DFT results

According to transition-state theory on optB88-vdW//r²SCAN+rVV10, the reaction [C4H9O3P]H* + MoCl5 → [C4H9O3P]MoCl4* + HCl at a full inhibitor layer of butylphosphonic acid (bound by BuPO3H2 → PC4H10O3* + ½ H2; 5.4 per nm²) on clean copper (111) surface (surface cell area 1.48 nm², p = 10 Pa) (remark: not checked against measurements; from a constrained structure, not a true saddle; the adsorbed precursor is ionized, so this holds only at about one per cell; the final products' energy is unknown; with estimated vibrations) has a log10 of the net rate per site in s⁻¹ at 250 °C, for this reaction in the absence of competing ones of -28.0, a log10 of the net rate per site in s⁻¹ at 400 °C, for this reaction in the absence of competing ones of -21.8 and a log10 of the net rate per site in s⁻¹ at 550 °C, for this reaction in the absence of competing ones of -17.9.
According to ωB97X-D3(BJ), the gas-phase protolysis SiCl4 + CH3OH → SiCl3OCH3 + HCl has an internuclear separation of the reacting Si–Cl bond in the first reactant of 2.02 angstrom, a Mayer bond order of the reacting Si-Cl bond in the first reactant of 1.25, a Hirshfeld atomic charge on silicon in reactant 1 of 0.34 e, a H–O interatomic distance for the bond undergoing reaction in the second reactant of 0.96 angstrom and a Mayer's bond order for the reacting hydrogen-oxygen bond in the second-listed reactant of 0.98.
At the LAK on r²SCAN geometries level, an O atom (bonded to 2 In and 2 Zn; 3.33 Å from the defect) at interstitial H (charge +1; as a hydroxyl; nearest metals In at 2.3 Å, In at 2.5 Å, In at 2.6 Å, Ga at 2.6 Å and In at 3.2 Å) in non-crystalline In–Ga–Zn oxide with [In]:[Ga]:[Zn] = 5:1:3 (remark: such values missed their lab check; a learned potential made the glass) shows an electric quadrupole coupling constant C_Q of the O-17 nucleus of -2.72 MHz.
At the GGA-PBEsol level, Si3N4 (P63/m) (β-Si3N4-type structure, in tension along [2-1-10], other stresses relaxed) shows a true stress in tension at 1% strain of 3.14 GPa, a true stress in tension at 2.5% strain of 7.94 GPa, a true stress in tension at 5% strain of 16.0 GPa, a true stress in tension at 7.5% strain of 23.9 GPa, a true stress in tension at 10% strain of 31.6 GPa and a true stress in tension at 12.5% strain of 38.7 GPa.